tetragonal (P4mm) PbTiO<sub>3</sub>(001) sandwiched between short-circuited Ag(001) electrodes, film 16 cation planes thick, TiO<sub>2</sub>/PbO terminations (bottom/top), fcc Ag strained to the film, abrupt interfaces and a single domain, P pointing up, reached by spontaneous polarization reversal from down, plane 1 next to the bottom interface
functional: r2SCAN+rVV10
remark: not checked against measurements; the electrode is strained by up to 5.0%
average Bader charge of the cations in cation plane 1: 2.24 e
average Bader charge of the cations in cation plane 2: 1.44 e
average Bader charge of the cations in cation plane 3: 2.30 e
average Bader charge of the cations in cation plane 4: 1.43 e
average Bader charge of the cations in cation plane 5: 2.30 e
average Bader charge of the cations in cation plane 6: 1.43 e

wurtzite-phase Al<sub>0.67</sub>Sc<sub>0.33</sub>N(0001) layer between two tungsten (110) contacts held at the same potential, 8 cation planes thick, ordered alloy with zigzag chains of the rarer cation, bcc W strained to fit the film, abrupt single-domain model, with 1/3 N added for each outermost cation at its top interface, polarized away from the top interface, planes counted from the interface that the polarization points away from
functional: r2SCAN+rVV10
remark: not checked against measurements
average Bader charge of the cations in cation plane 1: 2.20 e
average Bader charge of the cations in cation plane 2: 2.23 e
average Bader charge of the cations in cation plane 3: 2.22 e
average Bader charge of the cations in cation plane 4: 2.22 e
average Bader charge of the cations in cation plane 5: 2.22 e
average Bader charge of the cations in cation plane 6: 2.22 e